Simulation summary

Calculations on HfCl4 adsorbed on a full inhibitor layer of aniline (bound by aniline → C6H6N* + ½ H2; 4.0 per nm²) on O-precovered Ru(0001) (θ = 0.25 ML, hcp hollows, 2×2 structure) (lateral cell area 1.76 nm², under 10 Pa of gas) with transition-state theory on r2SCAN+rVV10 (remark: not checked against measurements; with estimated vibrations) yield a log10 of the equilibrium fractional coverage by the intact molecule at 250 °C, ignoring reactions of -9.3.
Calculations on HfCl4 adsorbed on dried a-SiO2 with strained, exposed Si sites and 1.4 free OH/nm² (lateral cell area 1.45 nm², under 10 Pa of gas) with transition-state theory on optB88-vdW//r2SCAN+rVV10 (remark: not checked against measurements; one patch of a glass that a learned potential made; the slab has a lower form) yield a log10 of the equilibrium fractional coverage by the intact molecule at 250 °C, ignoring reactions of -2.0.